Computed values

formula  symmetry  case  method  result
orthorhombic PtCuNi  Imma, orthorhombic  at 4.5 GPa  HSE03  magnetic moment per atom 0.24 μB per atom
Fe2Ir3  C2/m  spins up-up-down  HSE  DOS near E_F (about ±0.4 eV) 0.539 states/eV per atom; spin polarization around the Fermi energy -4.00 %; highest spin moment of any atom 3.409 Bohr magnetons